Calculated properties

We ran r²SCAN+rVV10 on single Pd atom on unsupported 1H-phase MoS₂ monolayer with one Mo atom removed (adsorption site, 80-atom periodic sheet) and found that its highest filled level relative to the vacuum (on the atom's side) is -5.49 eV and its lowest empty level relative to the vacuum (on the atom's side) is -4.96 eV.
We ran HSE06+rVV10 on r²SCAN+rVV10 geometries on one Li atom on free-standing monolayer 1H-MoS2 with a 21.8° tilt boundary of pentagons and heptagons, with Mo-Mo bonds (where it lands, in a periodic sheet of 120 atoms) (remark: the cell has a second, opposite boundary) and found that its highest filled level relative to the vacuum (on the atom's side) is -5.60 eV and its lowest empty level relative to the vacuum (on the atom's side) is -4.99 eV.
When lone ruthenium atom on a free-standing one-layer h-BN membrane with a 21.8° pentagon/heptagon tilt grain boundary of the B-B bonded type (as adsorbed, incident from above, supercell with 96 atoms in the sheet) is calculated with r²SCAN+rVV10 (remark: the cell has a second, opposite boundary), the highest filled level relative to the vacuum (on the atom's side) is -4.50 eV and the lowest empty level relative to the vacuum (on the atom's side) is -2.82 eV.
We ran r²SCAN+rVV10 on one Cr adatom on free-standing monolayer 1H-MoS₂ with a 21.8° pentagon/heptagon tilt grain boundary (Mo-Mo bonded) (adsorption site, 120-atom periodic sheet) (remark: the cell has a second, opposite boundary) and found that its highest filled level relative to the vacuum (on the atom's side) is -5.38 eV and its lowest empty level relative to the vacuum (on the atom's side) is -5.25 eV.
We ran r²SCAN+rVV10 on one Na atom on suspended single-layer 1H-WSe₂ with two vertically aligned Se vacancies, one per face (adsorption site, 79-atom periodic sheet) and found that its highest filled level relative to the vacuum (on the atom's side) is -4.19 eV and its lowest empty level relative to the vacuum (on the atom's side) is -3.75 eV.
When Cr adatom on free-standing 1H-WSe₂ monolayer with a WSe_3 vacancy cut from the upper face, one W removed with three of its Se neighbours (as adsorbed, incident from above, supercell with 77 atoms in the sheet) is calculated with r²SCAN+rVV10, the highest filled level relative to the vacuum (on the atom's side) is -5.28 eV and the lowest empty level relative to the vacuum (on the atom's side) is -4.88 eV.
When single Pb atom on unsupported 1H-phase WS₂ monolayer with one W atom removed (adsorption site, 80-atom periodic sheet) is calculated with HSE06+rVV10 on r²SCAN+rVV10 geometries, the highest filled level relative to the vacuum (on the atom's side) is -5.26 eV and the lowest empty level relative to the vacuum (on the atom's side) is -4.57 eV.
When lone lead atom on a free-standing one-layer h-BN membrane with a 21.8° pentagon/heptagon tilt grain boundary of the B-B bonded type (as adsorbed, incident from above, supercell with 96 atoms in the sheet) is calculated with r²SCAN+rVV10 (remark: the cell has a second, opposite boundary), the highest filled level relative to the vacuum (on the atom's side) is -3.89 eV and the lowest empty level relative to the vacuum (on the atom's side) is -2.71 eV.
When one Sb atom on free-standing monolayer 1H-MoS2 with one Mo vacancy (where it lands, in a periodic sheet of 80 atoms) is calculated with r²SCAN+rVV10, the highest filled level relative to the vacuum (on the atom's side) is -5.40 eV and the lowest empty level relative to the vacuum (on the atom's side) is -4.85 eV.
When one Sb atom on free-standing monolayer h-BN with a single B vacancy whose 3 rim atoms are replaced by O (where it lands, in a periodic sheet of 71 atoms) is calculated with r²SCAN+rVV10, the highest filled level relative to the vacuum (on the atom's side) is -5.43 eV and the lowest empty level relative to the vacuum (on the atom's side) is -2.92 eV.
We ran HSE06+rVV10 on r²SCAN+rVV10 geometries on isolated In atom on suspended pristine bilayer SiO₂ (hexagonal) (adsorption site, 84-atom periodic sheet) and found that its highest filled level relative to the vacuum (on the atom's side) is -3.13 eV and its lowest empty level relative to the vacuum (on the atom's side) is -2.38 eV.
We ran HSE06+rVV10 on r²SCAN+rVV10 geometries on one zinc atom on an unsupported 1H-MoSe₂ monolayer with two neighbouring columns of selenium removed (adsorption site, 77-atom periodic sheet) and found that its highest filled level relative to the vacuum (on the atom's side) is -5.52 eV and its lowest empty level relative to the vacuum (on the atom's side) is -4.53 eV.